Computed values

At the PBEsol on r²SCAN+rVV10 geometries level, perovskite SrZrO3 with 4 Sr replaced by Ba in a supercell of 8 formula units (one quasi-random cell, stress-free, space group Pmm2, pseudocubic axes a ≤ b ≤ c) (remark: not checked against measurements) shows a mean Born effective charge of Zr along a of 6.00 e, a mean Born effective charge of Zr along b of 6.00 e, a mean Born effective charge of Zr along c of 6.06 e, a mean Born effective charge of O along a of -2.86 e, a mean Born effective charge of O along b of -2.87 e and a mean Born effective charge of O along c of -2.92 e. According to PBEsol on r²SCAN+rVV10 geometries, a perovskite SrTiO3/CaZrO3 (111) superlattice (1 and 1 cation planes in turn, stress-free, space group Pc, pseudocubic axes a ≤ b ≤ c) (remark: not checked against measurements) has a mean Born effective charge of Zr along a of 6.36 e, a mean Born effective charge of Zr along b of 6.35 e, a mean Born effective charge of Zr along c of 6.35 e, a mean Born effective charge of Ti along a of 6.48 e, a mean Born effective charge of Ti along b of 6.45 e and a mean Born effective charge of Ti along c of 6.45 e. At the PBEsol on r²SCAN+rVV10 geometries level, a perovskite SrTiO3/SrZrO3 (001) superlattice (1 and 1 cation planes in turn, stress-free, space group Pc, pseudocubic axes a ≤ b) (remark: not checked against measurements) shows a mean Born effective charge of Zr along a of 6.01 e, a mean Born effective charge of Zr along b of 6.01 e, a mean Born effective charge of Zr along c of 6.48 e, a mean Born effective charge of O along a of -2.84 e, a mean Born effective charge of O along b of -2.84 e and a mean Born effective charge of O along c of -2.98 e. According to PBEsol on r²SCAN+rVV10 geometries, a (100)-oriented anatase TiO2/ZrO2 superlattice (1 and 1 cation planes in turn, stress-free, space group P21/m, the ideal anatase cell's axes) (remark: not checked against measurements) has a mean Born effective charge of Zr along a of 5.32 e, a mean Born effective charge of Zr along b of 5.31 e, a mean Born effective charge of Zr along c of 5.48 e, a mean Born effective charge of Ti along a of 5.69 e, a mean Born effective charge of Ti along b of 6.20 e and a mean Born effective charge of Ti along c of 5.02 e. According to PBEsol on r²SCAN+rVV10 geometries, a perovskite SrTiO3/SrZrO3 (111) superlattice (3 and 1 cation planes in turn, stress-free, space group P-1, pseudocubic axes a ≤ b ≤ c) (remark: not checked against measurements) has a mean Born effective charge of Zr along a of 6.67 e, a mean Born effective charge of Zr along b of 6.70 e, a mean Born effective charge of Zr along c of 6.74 e, a mean Born effective charge of O along a of -3.14 e, a mean Born effective charge of O along b of -3.12 e and a mean Born effective charge of O along c of -3.15 e.